{"formula": "rhombohedral Sc7BCl12", "sg": "No. 146", "xc": "DFT (r2SCAN)", "calculated E_gap [eV]": 0.3}
{"formula": "Be2TeSe", "sg": "P-4m2", "xc": "G0W0@r2SCAN, with spin-orbit coupling where it matters, at 300 K", "m*_DOS (holes, G0W0) [m0]": 0.37}
{"formula": "tetragonal Hf3Rh", "sg": "No. 121", "xc": "DFT (r2SCAN)", "density [g cm⁻³]": 13.28, "energy relative to the most stable decomposition products [meV atom⁻¹]": 37, "cohesion energy [eV per atom]": 6.58, "electronic DOS g(E_F) [per eV per atom]": 1.10}
{"formula": "La2Pd3Si", "sg": "R-3m", "case": "(11-26) surface", "xc": "DFT (r2SCAN)", "remark": "perhaps lowered by a distortion", "surface formation energy [J/m2]": 0.9}
{"formula": "cubic Cu4TiTe4(210) surface", "sg": "No. 215", "xc": "DFT (r2SCAN)", "surface formation energy [J/m2]": 0.5}
{"formula": "hexagonal Sc3SiN2", "sg": "No. 194", "xc": "DFT (r2SCAN)", "K_0 [GPa]": 153}
{"formula": "monoclinic Al4TiO8", "sg": "No. 12", "case": "temperature: 300", "xc": "Boltzmann equation in PET-MAD, on a structure that the potential relaxed and DFT didn't", "relative coherence contribution to the lattice thermal conductivity at room temperature (BTE, machine-learned potential) [%]": 5.50, "relative contribution of four-phonon processes to the scattering of heat-carrying modes at room temperature, from the Boltzmann transport equation with a machine-learned potential [%]": 7.7, "phonon mean free path at 50% cumulative lattice thermal conductivity at room temperature (BTE, machine-learning potential) [nm]": 21.8, "MLIP lattice thermal conductivity in the a direction at room temperature from the phonon BTE [W/(m·K)]": 7.75, "lattice contribution to the thermal conductivity along b at room temperature (Boltzmann transport, ML interatomic potential) [W/(m·K)]": 25.42, "lattice thermal conductivity along the c axis at room temperature (BTE, MLIP) [W/(m·K)]": 10.00}
{"formula": "Mg2GaAsN4", "sg": "Pmn21", "xc": "Boltzmann equation in r2SCAN", "off-diagonal fraction κ_OD/κ_L at room temperature (BTE, r2SCAN) [%]": 0.39, "κ_L anisotropy (max/min) at room temperature from the r²SCAN phonon BTE": 1.45, "lattice contribution to the thermal conductivity along the least conducting axis at room temperature, calculated by solving the BTE with the r²SCAN functional [W/(m·K)]": 45.75, "mode-averaged phonon linewidth normalized by frequency at room temperature with the r2SCAN meta-GGA [%]": 0.5, "κ_l,avg at room temperature (r²SCAN) [W/(m·K)]": 59.5}
{"formula": "hexagonal BaSn3O4", "sg": "No. 190", "xc": "Boltzmann equation in r2SCAN", "off-diagonal fraction κ_OD/κ_L at room temperature (BTE, r2SCAN) [%]": 5.15, "κ_L anisotropy (max/min) at room temperature from the r²SCAN phonon BTE": 3.76, "lattice contribution to the thermal conductivity along the least conducting axis at room temperature, calculated by solving the BTE with the r²SCAN functional [W/(m·K)]": 1.84, "mean phonon Γ/ω at room temperature (r2SCAN BTE) [%]": 2.64, "κ_l,avg at room temperature (r²SCAN) [W/(m·K)]": 3.54}
{"formula": "La3BiO7", "sg": "Cmcm", "case": "(011) surface", "xc": "DFT (r2SCAN)", "surface formation energy [J/m2]": 0.8}
{"formula": "CuMg2GaSe4", "sg": "I-42m", "xc": "DFT (r2SCAN)", "aa component of the lattice thermal conductivity tensor at room temperature (BTE with r2SCAN force constants) [W/(m·K)]": 5.88, "b-axis lattice thermal conductivity at room temperature from the Boltzmann transport equation with r2SCAN [W/(m·K)]": 5.88, "κ_L along c at room temperature (r2SCAN-BTE) [W/(m·K)]": 5.46, "thermal-conductivity-weighted median phonon mean free path at room temperature from r2SCAN BTE calculations [nm]": 95.4, "isotopically pure average lattice thermal conductivity at room temperature (r2SCAN, BTE) [W/(m·K)]": 5.85, "four-phonon contribution to the total scattering rate of heat-carrying phonons at room temperature (BTE, r2SCAN) [%]": 16.8}
{"formula": "rhombohedral Ga3O3N", "sg": "No. 166", "xc": "Boltzmann equation in the hybrid HSE06", "HSE06 BTE fraction of phonon thermal conductivity arising from intermode tunneling at room temperature [%]": 4.00, "ratio of largest to smallest principal lattice thermal conductivity at room temperature from the phonon Boltzmann equation at the HSE06 level": 1.01, "smallest principal value of the HSE06 BTE lattice thermal conductivity tensor at room temperature [W/(m·K)]": 14.28, "mean relative phonon linewidth at room temperature (BTE, HSE06) [%]": 2.10, "HSE06 lattice thermal conductivity κ_lat at room temperature, averaged over x, y and z [W/(m·K)]": 14.3}
{"formula": "hexagonal MgRh2", "sg": "No. 194", "case": "start: r²SCAN", "xc": "G0W0@r2SCAN", "hot-electron lifetime at 2 eV (G0W0) [fs]": 5.3, "electron inelastic mean free path λ at 2 eV in the G0W0 approximation [nm]": 3.3, "G0W0 hole lifetime at 2 eV [fs]": 2.9, "inelastic mean free path (IMFP) of 2 eV holes from G₀W₀ [nm]": 1.0, "electron inelastic mean free path λ at 5 eV in the G0W0 approximation [nm]": 1.4}
{"formula": "rhombohedral SmThN2", "sg": "No. 166", "xc": "DFT (PBEsol)", "PBEsol band gap excluding f states (at the Hubbard-I valence) [eV]": 0.0}
{"formula": "orthorhombic YScSe3", "sg": "No. 63", "xc": "DFT (r2SCAN)", "electronic dielectric permittivity ε_el (r2SCAN meta-GGA)": 8.95}
{"formula": "orthorhombic Co2CuGe2(210) surface", "sg": "No. 62", "xc": "DFT (r2SCAN)", "surface formation energy [J/m2]": 1.2}
{"formula": "hexagonal BaAu3Bi3", "sg": "No. 176", "xc": "DFT (r2SCAN)", "ω_max(Γ) without LO-TO splitting [cm^-1]": 109, "lowest optic-mode frequency ω_opt,min [cm^-1]": 18, "vibrational frequency of barium moving in phase with its own copies [cm^-1]": 88.6}
{"formula": "rhombohedral ordered CaTe0.25S0.75(11-23) surface", "sg": "No. 160", "xc": "r2SCAN+rVV10", "surface formation energy [J/m2]": 0.6}
{"formula": "orthorhombic ordered Mg0.75Zn0.25O", "sg": "No. 31", "xc": "phonons at Γ and the response to a field (r2SCAN)", "static relative permittivity supplied to AMSET": 6.3, "effective polar phonon energy [meV]": 82}
{"formula": "orthorhombic Na2SiS3", "sg": "No. 36", "xc": "r2SCAN's bands fitted to HSE06's (with spin-orbit coupling)", "band gap used in the calculation (HSE06 with spin-orbit coupling) [eV]": 4.19}
{"formula": "perite (PbBiO2Cl)", "xc": "a photodiode's simulation (drift-diffusion, with HSE06's gap and AMSET on r2SCAN's bands)", "remark": "for evenly absorbed light, since the calculation absorbs none", "photodetector bandwidth [GHz]": 2.86, "saturation photocurrent per unit area [A/cm²]": 2557.7}
{"formula": "tetragonal barium yttrium tantalate", "sg": "No. 87", "xc": "r2SCAN0, of the electrons alone, at long wavelengths", "birefringence Δn": 0.007, "real part of the refractive index": 1.969}
{"formula": "orthorhombic Zr2Zn2Al", "sg": "No. 65", "xc": "G0W0@r2SCAN", "hot-electron lifetime at 2 eV (G0W0) [fs]": 6.0, "electron inelastic mean free path λ at 2 eV in the G0W0 approximation [nm]": 2.6, "electron inelastic mean free path λ at 5 eV in the G0W0 approximation [nm]": 0.8, "G0W0 hole lifetime at 2 eV [fs]": 3.9, "inelastic mean free path (IMFP) of 2 eV holes from G₀W₀ [nm]": 1.9}
{"formula": "KH", "sg": "Fm-3m", "xc": "DFT (r2SCAN)", "lattice thermal conductivity along the most conductive direction at room temperature (BTE, r2SCAN) [W/(m·K)]": 7.88}